Computed values

At the r2SCAN level, La2S3 (Pnma) shows a crystallographic density D_x of 4.91 g/cm³, a formation energy ΔE_cp relative to the most competing phases of -63 meV per atom and an energy of cohesion of 5.86 eV per atom. Experiment gives it a density of 4.9 g/cm³ (α, pycnometry). Experiment gives La2S3 (phase not stated) a cohesive energy of 6.04 eV per atom (heats of formation).
At the r2SCAN level, ZnCd₂MgSe₄ (I4̄) shows a crystallographic density D_x of 4.93 g/cm³, a formation energy ΔE_cp relative to the most competing phases of 8 meV per atom and an energy of cohesion of 2.88 eV per atom.